Calculated properties

SiH3SiH2 adsorbed on Ni-terminated δ-Ni2Si(100) (axes b < a < c) precovered with 22.9 Ni per nm², 1.05 nm² cell by rev-vdW-DF2 (remark: a pose with a barely broken bond is lower; an adsorbed state may be short-lived) -> shortest Si-Ni distance (adsorbate Si, surface Ni) 2.24 Å, shortest H-Ni distance (adsorbate H, surface Ni) 1.59 Å, longest Si-H bond length in the adsorbate 1.82 Å, Si–Si bond distance in the adsorbate 2.33 Å